DFT results

At the PBEsol level, CeZrPd2Sb2 [C2/m, #12] (-3% uniaxial strain along [11-20]) shows a maximum phonon frequency at Γ (simulation cell) of 216.3 cm⁻¹, a maximum spin magnetic moment on a single atom of 0.687 μB, an E_strained − E_unstrained of 7.501 meV per atom and a uniaxial stress (+ tensile, − compressive) of -3.684 GPa.
According to r2SCAN, Ga4AlInAs2Sb4 [C2] has a maximum phonon frequency at Γ (simulation cell) of 332.5 cm⁻¹ and an alloy formation enthalpy from the Imm2 parent compounds Ga2AlAsSb2 and Ga2InAsSb2 of -0.250 meV per atom.
According to PET-OMAD-S (machine-learned potential), CaZn2AlGa [F222, #22] has a maximum phonon frequency at Γ (simulation cell) of 272.2 cm⁻¹ and an alloy formation enthalpy from the I4/mmm parent compounds CaZn2Al2 and CaZn2Ga2 of -3.780 meV per atom.
At the HSE06 level, Cd2Si2PSb3 [C2] shows a maximum phonon frequency at Γ (simulation cell) of 442.3 cm⁻¹.
At the HSE06 level, Hf2Nb5VS12 [P1, #1] shows a maximum phonon frequency at Γ (simulation cell) of 433.2 cm⁻¹ and an alloy formation enthalpy from the R-3 parent compounds HfNb3S6 and HfV3S6 of 2.223 meV per atom.
At the HSE06+D3 level, CuAuC8N6 [Cm] shows a maximum phonon frequency at Γ (simulation cell) of 2396 cm⁻¹.
According to PBEsol, Ag2FeVS4 [Amm2, #38] (on the lattice of Ag2FeSnS4) has a maximum phonon frequency at Γ (simulation cell) of 363.6 cm⁻¹ and a maximum spin magnetic moment on a single atom of 3.131 μB.
According to SevenNet-l3i5 (machine-learned potential), RhSi2 [I4/mcm, #140] has a maximum phonon frequency at Γ (simulation cell) of 383.9 cm⁻¹.
According to r2SCAN, In3AlAsP3 [Pmm2, #25] has a maximum phonon frequency at Γ (simulation cell) of 402.9 cm⁻¹ and an alloy formation enthalpy from the Pmm2 parent compounds In3AlP4 and In3AlAs4 of 3.895 meV per atom.
At the MACE-MPA-0 (machine-learned potential) level, HfZrB2 [Amm2] shows a maximum phonon frequency at Γ (simulation cell) of 505.6 cm⁻¹ and an alloy formation enthalpy from the Cmcm parent compounds HfB and ZrB of 7.631 meV per atom.
According to r2SCAN, CsKRbLaI6 [R3, #146] has a maximum phonon frequency at Γ (simulation cell) of 131.3 cm⁻¹ and an alloy formation enthalpy from the R3 parent compounds CsRb2LaI6 and CsK2LaI6 of -1.240 meV per atom.
According to MACE-MPA-0+D3(BJ) (machine-learned potential), Mg3NiO4 [Pm-3m, #221] (+3% uniaxial strain along [110], other dimensions held) has a maximum phonon frequency at Γ (simulation cell) of 521.2 cm⁻¹, an E_strained − E_unstrained of 7.774 meV per atom and a uniaxial stress (+ tensile, − compressive) of 8.656 GPa.
According to SevenNet-0 (machine-learned potential), B1 InAs has a maximum phonon frequency at Γ (simulation cell) of 123.5 cm⁻¹.
At the PET-OMat-S (machine-learned potential) level, FeTaO4 [I-4m2, #119] (-3.6% biaxial strain in the (001) plane) shows a maximum phonon frequency at Γ (simulation cell) of 976.7 cm⁻¹, an E_strained − E_unstrained of 29.01 meV per atom and an average in-plane normal stress (+ tensile, − compressive) of -10.23 GPa.
At the PET-OMat-S (machine-learned potential) level, AgCuSn [Pmc21] shows a maximum phonon frequency at Γ (simulation cell) of 191.3 cm⁻¹.
According to MACE-MPA-0 (machine-learned potential), Nb4CuAl [I422, #97] has a maximum phonon frequency at Γ (simulation cell) of 327.7 cm⁻¹.
At the r²SCAN+D3(BJ) level, PdGeS4 [P-1, #2] shows a maximum phonon frequency at Γ (simulation cell) of 361.9 cm⁻¹.
At the HSE06 level, Ir2Bi2SeS [P21] shows a maximum phonon frequency at Γ (simulation cell) of 328.0 cm⁻¹ and an alloy formation enthalpy from the P213 parent compounds IrBiSe and IrBiS of 10.46 meV per atom.
According to r2SCAN, anti-PbCl2-type Rb2Te has a maximum phonon frequency at Γ (simulation cell) of 102.2 cm⁻¹.
At the PET-OMat-S (machine-learned potential) level, BaCa3Sn2Bi2 [Fmmm, #69] shows a maximum phonon frequency at Γ (simulation cell) of 161.8 cm⁻¹.
According to HSE06, MgFe2O3 [C2/m, #12] (at 4.5 GPa) (remark: not the ground state; doubtful) has a maximum phonon frequency at Γ (simulation cell) of 647.0 cm⁻¹ and a maximum spin magnetic moment on a single atom of 3.557 μB.
According to r2SCAN, Y3InN [Pm-3m, #221] has a maximum phonon frequency at Γ (simulation cell) of 406.7 cm⁻¹, an isotropic Poisson ratio (VRH) of 0.198, a longitudinal sound velocity vl (polycrystalline) of 5.605 km/s, a polycrystalline transverse sound velocity of 3.441 km/s and a Debye temperature (elastic) of 402.0 K.
At the HSE06 level, NaAgIn2Se3Te [P1, #1] shows a maximum phonon frequency at Γ (simulation cell) of 208.7 cm⁻¹.
At the r2SCAN level, AgScS2 [I-42d] shows a maximum phonon frequency at Γ (simulation cell) of 351.6 cm⁻¹.
According to MACE-MPA-0 (machine-learned potential), Ti3Nb2Co [P4/mmm, #123] has a maximum phonon frequency at Γ (simulation cell) of 258.0 cm⁻¹.
According to PBEsol, GdAgO2 [R-3m, #166] has a maximum phonon frequency at Γ (simulation cell) of 598.9 cm⁻¹ and a maximum spin magnetic moment on a single atom of 6.845 μB.
At the PET-OMAD-S (machine-learned potential) level, Zr2AlC [C2/m, #12] shows a maximum phonon frequency at Γ (simulation cell) of 596.7 cm⁻¹.
According to PBEsol, Ga3AlN4 [Pm] has a maximum phonon frequency at Γ (simulation cell) of 697.1 cm⁻¹.
According to PBEsol, Cd3S2Te [Cmc21] has a maximum phonon frequency at Γ (simulation cell) of 282.0 cm⁻¹.
At the HSE06 level, Zn3Cd2S2Te3 [Cm] shows a maximum phonon frequency at Γ (simulation cell) of 293.1 cm⁻¹ and an alloy formation enthalpy from the Imm2 parent compounds Cd5S2Te3 and Zn5S2Te3 of 4.179 meV per atom.
At the HSE06 level, Ca6SeS5 [C2/m, #12] shows a maximum phonon frequency at Γ (simulation cell) of 275.2 cm⁻¹.
According to HSE06, Li3Nb3FeOs2Sn3 [Imm2, #44] has a maximum phonon frequency at Γ (simulation cell) of 455.1 cm⁻¹ and an alloy formation enthalpy from the F-43m parent compounds LiNbFeSn and LiNbOsSn of 5.933 meV per atom.